Calculated properties

F_O in amorphous In-Ga-Zn-O (In:Ga:Zn = 2:1:2), at an O site originally bonded to Zn at 2.01 Å, In at 2.08 Å, In at 2.19 Å, In at 2.24 Å, Fermi level at the conduction band minimum, against ½F2 and ½O2
functional: HISS
remark: a learned potential made the glass; not checked against measurements; one site in one model; the ion has left its site, so it's more like an interstitial near a neutral vacancy
defect formation energy E^f[X^q] for q = -1: 0.14 eV